{"compound": "Si-N cleavage reaction in silicon nitride wet etching by aqueous HF2⁻ (model cluster SiF3-N(SiH3)2)", "system": "1 further explicit water, etchant at 1 mol/L, associative path", "method": "ωB97M-V/SMD//B3LYP-D4", "remark": "this method missed its lab check; with so few waters the barrier may be far off; ωB97M-V's Si-N barriers are far below those from measured etch rates", "gas-phase electronic contribution to ΔG‡ at 25 °C [kJ/mol]": 39.0, "continuum solvation contribution to the Gibbs energy of activation at 25 °C [kJ/mol]": 1.7, "zero-point energy contribution to the Gibbs free energy of activation at 25 °C [kJ/mol]": -1.2, "thermal enthalpy part of the Gibbs energy barrier at 25 °C [kJ/mol]": -2.0, "activation entropy term −TΔS‡ at 25 °C [kJ/mol]": 8.4}
{"compound": "wurtzite aluminum nitride", "system": "Co(Al) defect, charge +1, spin 5/2, about C3v symmetry, nucleus: Al with 4 N at 1.88 to 1.92 Å, 3.1 Å from the atom with the most spin, mean of 3 alike", "method": "HSE06", "e²qQ/h of ²⁷Al [MHz]": 4.24, "asymmetry parameter η": 0.48, "spin density integrated over the atom's Voronoi cell [electrons]": 0.010, "atomic p spin population ρp (PAW sphere) [electrons]": 0.004, "d-orbital spin population in the atom's PAW sphere [electrons]": 0.004}
{"compound": "amorphous Ga-Zn mixed oxide with a molar Ga-to-Zn ratio of 2:1", "system": "Ga atom (bonded to 4 O at 1.82 to 1.87 Å), defect-free, melt-quenched sample 6", "method": "HSE06 on r²SCAN geometries", "remark": "such values missed their lab check; a learned potential made the glass", "⁷¹Ga C_Q [MHz]": 20.3}
{"compound": "SiH2Cl2* → SiH2Cl* + Cl* on a CoSi(100) slab (Co/Si-terminated) with a preadsorbed EtCp coverage of 1.9 nm⁻²", "system": "slab area 1.56 × 10⁻¹⁴ cm² per cell", "method": "optB88-vdW//rev-vdW-DF2", "remark": "the same calculation in rev-vdW-DF2 missed its lab check on clean surfaces' barriers; it may split as it lands; the barrier may be too high, as the path starts above the reactants' lowest state", "intrinsic activation energy of the surface step, from the adsorbed reactant [eV]": 0.68}
{"compound": "niobium metal", "space_group": "Im-3m", "system": "Cl(i) defect, HCl/H2 atmosphere at 1 bar per gas, in the absence of compound formation", "method": "r²SCAN+rVV10 on rescaled r²SCAN geometries", "remark": "not checked against measurements", "log10 of the chlorine solubility (atoms per host atom) at 100 °C": -25.2, "log10 of the chlorine solubility (atoms per host atom) at 400 °C": -16.2, "log10 of the chlorine solubility (atoms per host atom) at 800 °C": -11.9}
{"compound": "amorphous Ga2O3", "system": "O atom (neighbours Ga at 1.84 Å (which has 4 O), Ga at 1.84 Å (4 O), Ga at 1.90 Å (4 O)), defect-free, quenched sample 6, rearranged to a lower form, 1 eV broadening, energy scale calibrated to ZnO's measured peak", "method": "LAK with a full core hole on r²SCAN geometries", "remark": "such values missed their lab check; a learned potential made the glass", "photon energy at which the O K-edge absorption cross section first reaches 0.25 Mb [eV]": 533.36, "spectral centroid Ec of the oxygen K-edge absorption in the range 528 to 548 eV [eV]": 538.87, "O K-edge NEXAFS peak energy (sole peak) [eV]": 536.9}
{"compound": "gas-phase protolysis Ru(Me-amd)2(CO)2 + (CH3)3CNH2 → Ru((CH3)3CNH)(Me-amd)(CO)2 + HMe-amd", "system": "HMe-amd: N,N'-dimethylacetamidine, Me-amd: N,N'-dimethylacetamidinate", "method": "ωB97M-V//ωB97X-D3(BJ) (ωB97X-V for some structures)", "remark": "this method missed its lab check on transition metals' reaction enthalpies", "enthalpy of reaction at 298 K [kJ/mol]": 112.8, "reaction free energy ΔG at 100 °C and 1 bar [kJ/mol]": 106.3, "reaction free energy ΔG at 200 °C and 1 bar [kJ/mol]": 103.8, "reaction free energy ΔG at 300 °C and 1 bar [kJ/mol]": 101.1, "reaction free energy ΔG at 400 °C and 1 bar [kJ/mol]": 98.3}
{"compound": "α-cristobalite SiO2(101) with 4.9 single silanols per nm²", "system": "Zr atom (in C12H29O4Zr; bonded to 4 O, and to 2 O of the surface) of reacted Zr(OiPr)4 (turned into C12H29O4Zr (with H from the slab, on O)), coverage 0.61 per nm²", "method": "HSE06 ΔSCF on r²SCAN+rVV10 geometries", "remark": "its lab check passed, but had no case like this; its calibration, in a metal, may not carry over; other products may be lower; less sure for a transition metal in a compound", "BE(Zr 3d5/2) relative to E_vac of the surface prior to adsorption (single-line experimental calibration) [eV]": 186.73}
{"compound": "SiH3N(CH3)2 adsorbed at 4.8 CH3 nm⁻² precoverage on the Si-terminated tetragonal WSi2(112) surface", "system": "slab area 1.24 × 10⁻¹⁴ cm² per cell", "method": "RPBE//rev-vdW-DF2", "remark": "the same calculation in rev-vdW-DF2 missed its lab check on clean surfaces; it binds differently on the clean surface", "change in adsorption energy relative to the clean surface (positive = weaker binding) [eV]": 0.49}
{"compound": "zinc-blende gallium(III) arsenide", "space_group": "F-43m", "system": "N(As)–Se(As) center, charge state +1, Cs symmetry", "method": "RPBE at r²SCAN's lattice", "N–Ga separation averaged over 4 neighbours of the defect's nitrogen atom (64-site supercell, single-k-point sampling) [angstrom]": 2.079}
{"compound": "(0001) surface of β-Si3N4 bearing 6.0 NH2 and 6.0 NH per square nanometer", "system": "band of the rock of CH3 bonded to C (mixed with the rock of CH3 bonded to N; the higher in wavenumber of 2 such; one mode per cell) at the reacting site after the step N-H* + Hf(NEtMe)4 → N-Hf(NEtMe)3* + HNEtMe, computational cell 1.5 nm² in area", "method": "r²SCAN+rVV10", "remark": "such values missed their lab check in r2SCAN+rVV10; the product may have lower forms", "band position (harmonic approximation) [1/cm]": 1084}
{"compound": "P substituting for Mo at the coincidence interface of tetragonal MoSi2(110) with bilayer graphene", "system": "substituting for Mo 1.6 Å from the interface plane, one solute atom per 0.71 nm², matched at 4:13 surface cells, rotated by 13.9°, graphene strained by 2.1% and 1.8%", "method": "r²SCAN+rVV10", "remark": "not checked against measurements; an idealized interface, with no sites tried inside the graphene", "ΔE_seg from a substitutional site in bulk MoSi2 (negative = attractive) [eV]": -4.23}
{"compound": "bulk SnF4", "space_group": "I4/mmm", "system": "etch reaction SnF4(s) + 2 HI(g) → SnF2I2(g) + 2 HF(g)", "method": "rev-vdW-DF2//r²SCAN+rVV10", "remark": "only r2SCAN+rVV10 has a lab check's verdict", "overall energy of reaction per atom etched [eV]": 0.06}
{"compound": "perovskite CaTiO3 with 4 Ca replaced by Sr and 4 Ti by Hf in a supercell of 8 formula units", "system": "P1, one SQS, σij = 0", "method": "r²SCAN+rVV10", "remark": "not checked against measurements", "mean Hf–X distance (X = bonded atom) [angstrom]": 2.061, "d_min of Hf bonds [angstrom]": 2.004, "ECN of Hf": 5.9, "maximum displacement d_max of Hf from its ideal site [angstrom]": 0.11, "maximum displacement d_max of O from its ideal site [angstrom]": 0.62}
{"compound": "ZrSiO4", "space_group": "I41/amd", "system": "N on O's site next to a vacancy of O, charge +2, spin 1/2, about Cs symmetry, nucleus: Si with 3 O at 1.63 Å and 1 N at 1.77 Å, 1.77 Å from the atom with the most spin", "method": "HSE06", "remark": "the isotropic part lacks core polarization", "²⁹Si A-tensor principal component of least magnitude [MHz]": 30.1, "middle principal silicon-29 HFC value by magnitude [MHz]": 31.1, "largest-magnitude principal component of A(²⁹Si) [MHz]": 33.4}
{"compound": "layered hexagonal BeO doped with 16.7 cat% Mg, held flat", "system": "cell and ions relaxed to zero stress, single Be40Mg8O48 SQS cell", "method": "r²SCAN", "remark": "the same calculation in HSE06 missed its lab check", "computed Eg (counting any defect levels) [eV]": 5.9}